DFT results

With HSE06 hybrid DFT, we obtain for the cross-layer V_Se–C_Se complex in freestanding single-layer 2H-MoSe2 (remark: such sites, shapes and spins missed their lab check) a total magnetic moment (spin only) in charge state -1 of 1 μ_B, a dNN(C–Mo), q = -1 of 1.96 Å, a net atomic charge of C from Bader analysis, charge state -1 of -1.19 e, a total magnetic moment (spin only) in charge state -2 of 2 μ_B, a dNN(C–Mo), q = -2 of 1.97 Å and a net atomic charge of C from Bader analysis, charge state -2 of -1.19 e.
Calculations on an As vacancy with added H near the interface of Al2O3 on In0.5Ga0.5As(001) terminated by arsenic (1.1 Å into the In0.5Ga0.5As from its upper (001) interface with Al2O3, arsenic-terminated (interface 1)) with HSE06 hybrid DFT (remark: one site in one model; its depth differs with its charge) yield a net spin magnetic moment in charge state 0 of 0.00 μ_B, a shortest bond distance from the H atom, to a neighbouring Al, charge state 0 of 1.574 Å and a net atomic charge on the H atom from IAO population analysis, charge state 0 of -0.23 e.
With HSE06 hybrid DFT, we obtain for interstitial carbon near the interfaces of SiO2 with the two polar faces of 4H-SiC (model 3) (0.9 Å into the amorphous SiO2 from interface 1, the Si face, (0001), of 4H-SiC against SiO2, bonded to 1 C + 1 H at charge +2, bonded to 1 C + 1 H + 1 Si at charge -2) (remark: one site in one model; the defect moves or rebonds away from this site) a net spin magnetic moment in charge state -2 of 0.00 μ_B, a shortest bond distance from the C atom, to a neighbouring H, charge state -2 of 1.075 Å and a net atomic charge on the C atom from IAO population analysis, charge state -2 of -0.68 e.
Calculations on C on Ga's site with added H near the interface of Al2O3 on GaN(0001) (depth 3.3 Å in the GaN, Ga-polar (0001) face against Al2O3, interface 1) with HSE06 hybrid DFT (remark: one site in one model; the passivant doesn't stay bonded at the defect) yield a net spin magnetic moment in charge state +1 of 1 μ_B and a Hirshfeld spin population of the most spin-polarized atom, C, charge state +1 of 0.47 μ_B.
With HSE06 hybrid DFT, we obtain for interstitial H close to the a-SiO2/(010)-oriented β-Ga2O3 interface (host a-SiO2, depth from interface 2: 0.6 Å, bonded neighbors: 1 O at q = +1, 1 Ga at q = -1) (remark: one site in one model) a net spin magnetic moment in charge state +1 of 0.00 μ_B, a shortest bond distance from the H atom, to a neighbouring O, charge state +1 of 1.004 Å and a net atomic charge on the H atom from IAO population analysis, charge state +1 of 0.39 e.
Calculations on interstitial H near the interface of SiO2 on Si(001) (model 2) (3.9 Å into the amorphous SiO2 from interface 1, bonded to 1 H at charge +1, bonded to 1 H at charge -1) with HSE06 hybrid DFT (remark: one site in one model; its rebonding leaves an atom further out short of a bond; the defect moves or rebonds away from this site) yield a net spin magnetic moment in charge state -1 of 0.00 μ_B, a shortest bond distance from the H atom, to a neighboring H, charge state -1 of 0.744 Å and a net atomic charge on the H atom from IAO population analysis, charge state -1 of 0.01 e.
With HSE06+D3(BJ), we obtain for an O vacancy near the interface of amorphous HfO2 on monolayer WS2 (a-HfO2 side, 3.0 Å from interface 2, site with 4 Hf nearest neighbors) (remark: one site in one model) a net spin magnetic moment in charge state +2 of 0.00 μ_B and a smallest Hf-Hf interatomic distance across the vacant site (charge state +2) of 3.39 Å.
Calculations on interstitial oxygen near the interface of an Al2O3 layer on Ga-terminated GaAs(001) (1.0 Å into the amorphous Al2O3 from interface 2, the lower cation-terminated (001) face of GaAs against Al2O3, bonded to 1 Al + 2 Ga at charge +2, bonded to 1 Al + 2 Ga at charge -2) with HSE06 hybrid DFT (remark: one site in one model; the defect moves or rebonds away from this site) yield a net spin magnetic moment in charge state 0 of 0.00 μ_B, a shortest bond distance from the O atom, to a neighbouring Al, charge state 0 of 1.803 Å and a net atomic charge on the O atom from IAO population analysis, charge state 0 of -0.79 e.